Simulation summary

According to r2SCAN+rVV10, barium gallium titanium sulfide (Ba2GaTiS5) in Cmc21 has a spontaneous polarization Ps of 32.6 μC cm⁻², an upper limit of the energy barrier to polarisation reversal of 152 meV per atom, a polar double-well depth (upper bound) of 152 meV per atom, an intrinsic coercive field Ec (upper bound) of 73.4 MV/cm and an energy of the nonpolar reference structure relative to the polar phase of 152 meV per atom.